Formula, System, Theory, Remark, Quadrupole coupling C_Q of ¹⁷O [MHz]
low-density amorphous structure of InGaZnO4 at 4.75 grams per cubic centimetre, "O atom (bonded to 1 In, 1 Ga and 1 Zn at 1.81 to 2.16 Å), defect-free, quenched sample 5", HSE06 on r2SCAN geometries, "such values missed their lab check; a learned potential made the glass; the sign means little, as η is near 1", -3.73